First-principles data

Compound  Symmetry  Functional  States at the Fermi level per eV per atom of its element (Co 3d)  States at the Fermi level per eV per atom of its element (Si 3p)  States at the Fermi level per eV per atom of its element (B 2p)
Co5Si2B  I4/mcm, no. 140  r²SCAN  0.60  0.15  0.14